* cubic aluminum [Fm-3m], random distribution of Sn on the Al sublattice, 25.0 for every 100 atomic sites of the perfect crystal: PBEsol (remark: the lattice partly rebuilt itself on relaxing; a cell changed shape, which a film might not allow) density of states at the Fermi level 0.44 states/(eV atom)
* orthorhombic titanium disilicide [Fddd], random distribution of Al on the Si sublattice, c = 6.2/100 per lattice site, or 9% relative to Si sites only: r²SCAN on PBEsol geometries density of states at the Fermi level 0.40 states/(eV atom)
* trigonal intermetallic Pd2Al3 [P-3m1], free-standing wire, 0.98 nm across and running along [2-1-10],, 20 atoms/cell, cell formula Al12Pd8: PBEsol on rescaled r²SCAN geometries density of states at the Fermi level 0.326 states/(eV atom)